* Pb₄NaB₃N₆ (space group Im3̄m): PET-OMAD-S (machine-learned potential) bulk modulus 77 GPa
* delta′-Ti2N (space group I41/amd), (101) surface, 7.4 Å film: r2SCAN+rVV10 (remark: doubtful: it includes the strain energy of another functional's geometry) surface energy 2.8 J/m2
* rock-salt MoC: r²SCAN lattice constant a 4.365 Å, density 8.623 g/cm³, mean distance to the nearest neighbour 2.182 Å, mean distance from Mo to its 6 nearest neighbours 2.182 Å [experiment: a = 4.28 Å (face-centred cubic, quenched from Mo-C melt, alongside Mo2C), density = 9.15 g/cm³ (fcc)]
* lanthanum copper oxide (La₂Cu₂O₅) (space group Pbam), tungsten-on-lanthanum substitution, 1 out of 8: optB88-vdW (remark: doubtful: it includes the strain energy of another functional's geometry) substitution energy 3.7 eV
* Ta₂Ti₂Ge₃Si₅ (space group C2), neutral titanium vacancy (next to 4 Ge, 6 Si and 4 Ta), 24 atoms per supercell, pure elements as reference: HSE06 (remark: doubtful: it includes the strain energy of another functional's geometry) formation energy 3.7 eV
* tetragonal scheelite VBiO₄ (space group I4₁/a), zirconium-on-vanadium substitution, 1 out of 4: HSE06 computed widest gap near the Fermi level 2.604 eV, computed gap between filled and empty levels 0.000 eV
* Sc2Co3Si (space group P63/mmc), (10-10) surface, 8.6 Å film: PBEsol surface energy 2.3 J/m2
* CaZn11 (space group I41/amd), Cd substituting for Zn (site 1 of 3), 1 in 22: r²SCAN substitution energy 0.1 eV
* LiTiIrSn intermetallic (space group F4̄3m): HSE06 median energy of the optical transitions 4.288 eV
* KAsF₆(112̄0) surface (space group R3̄m), t_film = 11.2 Å: r2SCAN+D3(BJ)-ATM ionization potential 10.0 eV
* Ta₃Nb₃Pt₂ intermetallic (space group R32), (101̄0) face, t_film = 8.4 Å: HSE06 (remark: doubtful: it includes the strain energy of another functional's geometry) surface energy 2.8 J/m2
* VTc intermetallic (space group Pm3̄m): r2SCAN+SOC density of states within about 0.2 eV of the Fermi level 0.343 states/eV per atom, mean Fermi velocity 6.200 10⁵ m/s
* zirconium titanium silicide (ZrTiSi₂) (space group Pmn2₁), (100) face, t_film = 3.7 Å: PBEsol mean distance to the nearest neighbour 2.504 Å, distance between the film's outermost nuclei 2.091 Å, shortest distance between two atoms 2.392 Å
* Al2Co2Ni2CuAg (space group Cmmm): HSE03 computed band gap 0.0 eV
* Ru₄YAs₂P₁₀ (space group P1): r²SCAN density of states within about 0.4 eV of the Fermi level 0.209 states/eV per atom, energy of mixing from YRu4P12 and YRu4As12 in the Im-3 structure 15.02 meV/atom
* MgCdZn2Se4 (space group Cm): r2SCAN0 computed band gap 2.9 eV
* manganese chromium selenide (MnCr₂Se₄) (space group Fd3̄m), neutral chromium-on-manganese antisite defect, 28-site supercell: HSE06 computed widest gap near the Fermi level 0.551 eV, computed gap between filled and empty levels 0.000 eV, net spin moment of the cell 43 μB, largest spin moment on one atom 4.436 μB
* Cu2SnGeO6 (space group Pmm2): rev-vdW-DF2 (remark: doubtful: the cell and its end members may not have kept one structure) energy of mixing from CuGeO3 and CuSnO3 in the Pmma structure 40.12 meV/atom
* Zr2Ti2C3 (space group C2/m), (001) surface, 10.5 Å film: r²SCAN computed band gap 0.0 eV
* CsRbSn2O3 (space group R-3m), neutral Rb vacancy, 28-atom cell, from the pure elements: HSE06 (remark: doubtful: it includes the strain energy of another functional's geometry) formation energy 2.7 eV
* Hf6NO (space group R-3), (10-10) surface, 8.0 Å film: r2SCAN+D3(BJ) (remark: doubtful: it includes the strain energy of another functional's geometry) surface energy 2.5 J/m2
* lithium sulfide (Li₂S) (space group P6₃/mmc), (112̄0) face, t_film = 5.8 Å: HSE06@PBE computed band gap 3.9 eV
* cesium potassium molybdenum bromide (Cs₂KMoBr₆) (space group Fm3̄m): LDA (remark: doubtful: it includes the strain energy of another functional's geometry) formation energy -1.5 eV/atom
* Pd₂AuSn₄ intermetallic (space group R3̄m), (101̄1) face, t_film = 7.5 Å: optPBE-vdW work function 4.4 eV